We ran r²SCAN + T-matrix and Boltzmann transport on interstitial Ni in rutile SnO2 (space group P42/mnm) (charge +2, 2 unpaired electrons, no free-carrier scattering, 1e20 defects/cm³, averaged over directions) (remark: this method missed its lab check on dopants that give free carriers; the defect's scattering is probably a little low; leaves out scattering by the defect's spin or reorientation) and found that its lattice thermal conductivity at 300 K (free paths limited by boundaries to 20 nm) is 9.48 W/(m K), its lattice thermal conductivity at 300 K (free paths limited by boundaries to 100 nm) is 16.4 W/(m K) and its lattice thermal conductivity at 300 K (free paths limited by boundaries to 1000 nm) is 25.2 W/(m K).
We ran HSE06 (partly with r²SCAN force constants) + T-matrix and Boltzmann transport on Pb at the In position (Pb_In) in ZB indium(III) arsenide (charge +1, no free-carrier scattering, 1e20 defects/cm³) (remark: the same calculation in r2SCAN missed its lab check on dopants that give free carriers; the defect's scattering is probably a little low) and found that its lattice thermal conductivity at 300 K (with only the defect's force-constant change) is 25.6 W/(m K).
When Mg on In's site in ZnInGaO4 (space group R3m) (ordered model, charge -1, no free-carrier scattering, 1e20 defects/cm³) is calculated with HSE06 (partly with r²SCAN force constants) + T-matrix and Boltzmann transport (remark: the same calculation in r2SCAN missed its lab check on dopants that give free carriers; the defect's scattering is probably a little low; the real, disordered material conducts heat much less well), the lattice thermal conductivity at 300 K (along c) is 16.9 W/(m K).
When substitutional Ba (Ba_C) in diamond (carbon) (charge +2, 2 unpaired electrons, no free-carrier scattering, 1e20 defects/cm³) is calculated with r²SCAN + T-matrix and Boltzmann transport (remark: this method missed its lab check on dopants that give free carriers; leaves out scattering by the defect's spin or reorientation), the lattice thermal conductivity at 300 K (with only the defect's mass change) is 513 W/(m K) and the lattice thermal conductivity at 300 K (with only the defect's force-constant change) is 521 W/(m K).
We ran PBEsol (partly with r²SCAN force constants) + T-matrix and Boltzmann transport on Ru at the Ga position (Ru_Ga) in zinc-blende gallium(III) phosphide (space group F-43m, no. 216) (charge +1, no free-carrier scattering, 1e20 defects/cm³) (remark: the same calculation in r2SCAN missed its lab check on dopants that give free carriers; the defect's scattering is probably a little low; from a small supercell, whose images affect the defect strongly) and found that its lattice thermal conductivity at 300 K (with only the defect's force-constant change) is 69.2 W/(m K).
When interstitial Fe in beta-Si3N4 (space group P63/m) (neutral, 2 unpaired electrons, averaged over directions) is calculated with HSE06 (partly with r²SCAN force constants) + T-matrix and Boltzmann transport (remark: the same calculation in r2SCAN missed its lab check; leaves out scattering by the defect's spin or reorientation; may not be converged in the phonon mesh; this method makes the pure crystal's conductivity far too high), the lattice thermal conductivity at 300 K (1e17 defects/cm³) is 204 W/(m K), the lattice thermal conductivity at 300 K (1e18 defects/cm³) is 199 W/(m K), the lattice thermal conductivity at 300 K (1e19 defects/cm³) is 180 W/(m K), the lattice thermal conductivity at 300 K (1e20 defects/cm³) is 121 W/(m K) and the lattice thermal conductivity at 300 K (1e21 defects/cm³) is 43.1 W/(m K).
We ran r²SCAN + T-matrix and Boltzmann transport on vanadium at the Mg position in rock-salt magnesia (charge +1, 2 unpaired electrons, no free-carrier scattering, 1e20 defects/cm³) (remark: this method missed its lab check on dopants that give free carriers; the defect's scattering is probably a little low; leaves out scattering by the defect's spin or reorientation) and found that its lattice thermal conductivity at 300 K (with only the defect's force-constant change) is 50.5 W/(m K).
We ran r²SCAN + T-matrix and Boltzmann transport on interstitial H in ZnTe (space group F-43m) (charge -1, no free-carrier scattering, 1e20 defects/cm³) (remark: this method missed its lab check on dopants that give free carriers; the defect's scattering is probably a little low; rough, as an atom is too loosely held to be harmonic) and found that its lattice thermal conductivity at 300 K (free paths limited by boundaries to 20 nm) is 2.25 W/(m K), its lattice thermal conductivity at 300 K (free paths limited by boundaries to 100 nm) is 3.81 W/(m K) and its lattice thermal conductivity at 300 K (free paths limited by boundaries to 1000 nm) is 5.58 W/(m K).
We ran HSE06 (partly with r²SCAN force constants) + T-matrix and Boltzmann transport on Zr on B's site in BN (space group F-43m) (neutral, 1 unpaired electron, 1e20 defects/cm³) (remark: the same calculation in r2SCAN missed its lab check; leaves out scattering by the defect's spin or reorientation; from a small supercell, whose images affect the defect strongly; the force constants are rough) and found that its lattice thermal conductivity at 300 K (free paths limited by boundaries to 20 nm) is 54.3 W/(m K), its lattice thermal conductivity at 300 K (free paths limited by boundaries to 100 nm) is 124 W/(m K) and its lattice thermal conductivity at 300 K (free paths limited by boundaries to 1000 nm) is 197 W/(m K).
We ran PBEsol (partly with r²SCAN force constants) + T-matrix and Boltzmann transport on interstitial Mo in cubic BAs (space group F-43m) (neutral) (remark: the same calculation in r2SCAN missed its lab check; rough, as it's largely extrapolated to long waves; from a small supercell, whose images affect the defect strongly; the force constants are rough) and found that its lattice thermal conductivity at 300 K (1e21 defects/cm³) is 31.8 W/(m K).
When Cr at the Ga position (Cr_Ga) in beta-gallium(III) oxide (space group C2/m, no. 12) (octahedral Ga site, charge +1, 2 unpaired electrons, no free-carrier scattering, 1e20 defects/cm³, averaged over directions) is calculated with PBEsol (partly with r²SCAN force constants) + T-matrix and Boltzmann transport (remark: the same calculation in r2SCAN missed its lab check on dopants that give free carriers; the defect's scattering is probably a little low; leaves out scattering by the defect's spin or reorientation; the change in the bonds probably reaches beyond the atoms calculated; sensitive to a small gap between the defect's levels), the lattice thermal conductivity at 300 K (with only the defect's force-constant change) is 15.3 W/(m K).
When Cu at the C position (Cu_C) in 3C-silicon carbide (charge +2, 1 unpaired electron, no free-carrier scattering) is calculated with HSE06 (partly with r²SCAN force constants) + T-matrix and Boltzmann transport (remark: the same calculation in r2SCAN missed its lab check on dopants that give free carriers; the defect's scattering is probably a little low; leaves out scattering by the defect's spin or reorientation; may not be converged in the phonon mesh; rough, as its electronic state depends on the k-points), the lattice thermal conductivity at 300 K (1e17 defects/cm³) is 537 W/(m K), the lattice thermal conductivity at 300 K (1e18 defects/cm³) is 503 W/(m K), the lattice thermal conductivity at 300 K (1e19 defects/cm³) is 361 W/(m K) and the lattice thermal conductivity at 300 K (1e20 defects/cm³) is 146 W/(m K).
When Zn at the In position (Zn_In) in bixbyite indium(III) oxide (space group Ia-3, no. 206) (C2-symmetric In site, charge +3, 2 unpaired electrons, no free-carrier scattering, 1e20 defects/cm³) is calculated with HSE06 (partly with r²SCAN force constants) + T-matrix and Boltzmann transport (remark: the same calculation in r2SCAN missed its lab check on dopants that give free carriers; leaves out scattering by the defect's spin or reorientation; rough, as an atom is too loosely held to be harmonic), the lattice thermal conductivity at 300 K (with only the defect's mass change) is 12.5 W/(m K).
We ran HSE06 (partly with r²SCAN force constants) + T-matrix and Boltzmann transport on B in an interstitial position (B_i) in wurtzite zinc(II) oxide (space group P63mc, no. 186) (charge +3, no free-carrier scattering, 1e20 defects/cm³) (remark: the same calculation in r2SCAN missed its lab check on dopants that give free carriers; the defect's scattering is probably a little low; rough, as an atom is too loosely held to be harmonic) and found that its lattice thermal conductivity at 300 K (perpendicular to c) is 17.9 W/(m K) and its lattice thermal conductivity at 300 K (along c) is 18.3 W/(m K).
When N in an interstitial position (N_i) in zinc-blende indium(III) phosphide (neutral, 1 unpaired electron) is calculated with r²SCAN + T-matrix and Boltzmann transport (remark: this method missed its lab check; leaves out scattering by the defect's spin or reorientation; rough, as an atom is too loosely held to be harmonic), the lattice thermal conductivity at 300 K (1e17 defects/cm³) is 63.8 W/(m K), the lattice thermal conductivity at 300 K (1e18 defects/cm³) is 60.6 W/(m K), the lattice thermal conductivity at 300 K (1e19 defects/cm³) is 45.8 W/(m K), the lattice thermal conductivity at 300 K (1e20 defects/cm³) is 24.3 W/(m K) and the lattice thermal conductivity at 300 K (1e21 defects/cm³) is 10.8 W/(m K).
We ran r²SCAN + T-matrix and Boltzmann transport on substitutional Cl (Cl_Si) in diamond cubic silicon (charge +2, 1 unpaired electron, no free-carrier scattering, 1e20 defects/cm³) (remark: this method missed its lab check on dopants that give free carriers; leaves out scattering by the defect's spin or reorientation; rough, as an atom is too loosely held to be harmonic; its structure depends on the supercell's size) and found that its lattice thermal conductivity at 300 K (free paths limited by boundaries to 20 nm) is 12.6 W/(m K), its lattice thermal conductivity at 300 K (free paths limited by boundaries to 100 nm) is 22.6 W/(m K) and its lattice thermal conductivity at 300 K (free paths limited by boundaries to 1000 nm) is 30.9 W/(m K).
When Ni at the Ga position (Ni_Ga) in zinc-blende gallium(III) arsenide (space group F-43m, no. 216) (neutral, 3 unpaired electrons, 1e20 defects/cm³) is calculated with PBEsol (partly with r²SCAN force constants) + T-matrix and Boltzmann transport (remark: the same calculation in r2SCAN missed its lab check; leaves out scattering by the defect's spin or reorientation; from a small supercell, whose images affect the defect strongly; sensitive to a small gap between the defect's levels), the lattice thermal conductivity at 300 K (free paths limited by boundaries to 20 nm) is 5.47 W/(m K), the lattice thermal conductivity at 300 K (free paths limited by boundaries to 100 nm) is 11.3 W/(m K) and the lattice thermal conductivity at 300 K (free paths limited by boundaries to 1000 nm) is 20.5 W/(m K).
When Mn in an interstitial position (Mn_i) in sapphire (aluminum oxide) (charge +3, 2 unpaired electrons, no free-carrier scattering, 1e20 defects/cm³) is calculated with r²SCAN + T-matrix and Boltzmann transport (remark: this method missed its lab check on dopants that give free carriers; the defect's scattering is probably a little low; leaves out scattering by the defect's spin or reorientation), the lattice thermal conductivity at 300 K (perpendicular to c) is 28.2 W/(m K) and the lattice thermal conductivity at 300 K (along c) is 29.2 W/(m K).
When Na at the Al position (Na_Al) in AlSb (aluminum antimonide) (space group F-43m, no. 216) (charge -2, no free-carrier scattering, 1e20 defects/cm³) is calculated with r²SCAN + T-matrix and Boltzmann transport (remark: this method missed its lab check on dopants that give free carriers; the defect's scattering is probably a little low), the lattice thermal conductivity at 300 K (with only the defect's force-constant change) is 17.0 W/(m K).
When Ni at the Ga position (Ni_Ga) in hexagonal gallium(III) nitride (charge -1, 2 unpaired electrons, no free-carrier scattering, 1e20 defects/cm³, averaged over directions) is calculated with PBEsol (partly with r²SCAN force constants) + T-matrix and Boltzmann transport (remark: the same calculation in r2SCAN missed its lab check on dopants that give free carriers; leaves out scattering by the defect's spin or reorientation; from a small supercell, whose images affect the defect strongly; sensitive to a small gap between the defect's levels), the lattice thermal conductivity at 300 K (with only the defect's mass change) is 213 W/(m K).
We ran PBEsol (partly with r²SCAN force constants) + T-matrix and Boltzmann transport on C at the O position (C_O) in monoclinic zirconium dioxide (space group P21/c, no. 14) (threefold O site, charge -2, no free-carrier scattering, averaged over directions) (remark: the same calculation in r2SCAN missed its lab check on dopants that give free carriers; the defect's scattering is probably a little low; the host's anharmonic force constants fit less well than usual) and found that its lattice thermal conductivity at 300 K (1e17 defects/cm³) is 10.7 W/(m K), its lattice thermal conductivity at 300 K (1e18 defects/cm³) is 10.7 W/(m K), its lattice thermal conductivity at 300 K (1e19 defects/cm³) is 10.5 W/(m K), its lattice thermal conductivity at 300 K (1e20 defects/cm³) is 9.37 W/(m K) and its lattice thermal conductivity at 300 K (1e21 defects/cm³) is 5.86 W/(m K).
We ran r²SCAN + T-matrix and Boltzmann transport on Ni at the B position (Ni_B) in zinc-blende boron phosphide (charge +1, no free-carrier scattering, 1e20 defects/cm³) (remark: this method missed its lab check on dopants that give free carriers; rough, as its electronic state depends on the k-points) and found that its lattice thermal conductivity at 300 K (with only the defect's mass change) is 196 W/(m K) and its lattice thermal conductivity at 300 K (with only the defect's force-constant change) is 124 W/(m K).